N on O's site in anatase TiO2 (I41/amd) (net spin 2 μB at charge +3 and 1 μB at charge +2, in a metastable form at charge +2) was studied in DD-r2SCAN (remark: one charge is never the lowest (negative U); one vibration describes it poorly; such values missed their lab check), where its Huang–Rhys factor on the q = +3 potential energy surface, starting from the q = +2 structure equals 58, its effective vibrational energy ħΩ of the charge +3 state along the +3/+2 configuration coordinate equals 21 meV, its Huang–Rhys factor on the q = +2 potential energy surface, starting from the q = +3 structure equals 42 and its effective vibrational energy ħΩ of the charge +2 state along the +3/+2 configuration coordinate equals 31 meV.
A Ta interstitial in alpha-Al2O3 (total spin moment of 1 μB in the 0 charge state and 2 μB in the -1 charge state, with a metastable structure in the 0 charge state) was studied in r2SCAN (remark: one charge is never the lowest (negative U); the spin is unsure; one vibration describes it poorly; such values missed their lab check), where its Huang–Rhys factor on the q = 0 potential energy surface, starting from the q = -1 structure equals 49, its effective vibrational energy ħΩ of the charge 0 state along the 0/-1 configuration coordinate equals 41 meV, its effective vibrational energy ħΩ of the charge -1 state along the 0/-1 configuration coordinate equals 45 meV and its FWHM at 0 K of the luminescence from hole capture by a centre of charge -1 equals 0.52 eV.
An As substitutional on N neighboring a N interstitial in wurtzite GaN (P6_3mc) (total spin moment of 0 μB in the +3 charge state and 1 μB in the +2 charge state) was studied in HISS (remark: it has rearranged away from the named sites; one charge is never the lowest (negative U); one vibration describes it poorly; from an extrapolated curve; such values missed their lab check), where its Huang–Rhys factor on the q = +2 potential energy surface, starting from the q = +3 structure equals 120.
Interstitial H in ZnTe (F-43m) (net spin 1 μB at charge 0 and 0 μB at charge -1) was studied in HSE06 (remark: one charge is never the lowest (negative U); one vibration describes it poorly; from an extrapolated curve; such values missed their lab check), where its Huang–Rhys factor on the q = 0 potential energy surface, starting from the q = -1 structure equals 59.
Within HISS, a S substitutional on O neighboring a Sn substitutional on Si in quartz (SiO2) (P3_221) (total spin moment of 0 μB in the +2 charge state and 1 μB in the +1 charge state, with a metastable structure in the +1 charge state) (remark: it has rearranged away from the named sites; one charge is never the lowest (negative U); one vibration describes it poorly; such values missed their lab check) is found to have a Huang–Rhys factor on the q = +2 potential energy surface, starting from the q = +1 structure of 77, an effective vibrational energy ħΩ of the charge +2 state along the +2/+1 configuration coordinate of 22 meV, a Huang–Rhys factor on the q = +1 potential energy surface, starting from the q = +2 structure of 120, an effective vibrational energy ħΩ of the charge +1 state along the +2/+1 configuration coordinate of 16 meV, a PL FWHM (0 K, electron capture, initial charge +2) of 0.59 eV and a FWHM at 0 K of the luminescence from hole capture by a centre of charge +1 of 0.52 eV.
A P antisite on the Ga site in 3C-GaP (total spin moment of 1 μB in the +1 charge state and 0 μB in the 0 charge state) was studied in HSE06 (remark: one vibration describes it poorly; from an extrapolated curve; such values missed their lab check), where its Huang–Rhys factor on the q = +1 potential energy surface, starting from the q = 0 structure equals 57.